First-principles data

According to r2SCAN+rVV10, MoO2Cl2 at the mono-H-terminated Ge(110) surface, one H per topmost Ge (not dissociated, surface concentration 0.74E14 cm-2) has a shortest nonbonded distance from adsorbate Mo to surface H of 2.75 Å, a largest change in Mo-Cl bond length on adsorption of 0.007 Å and a largest change in Mo-O bond length on adsorption of 0.005 Å.